DFT results

- GdKO₂ (R-3m, rhombohedral): r2SCAN shifted to the HSE06 gap refractive index perpendicular to the c axis at 589 nm 1.90, real part of the refractive index for E ∥ c at 589 nm 1.81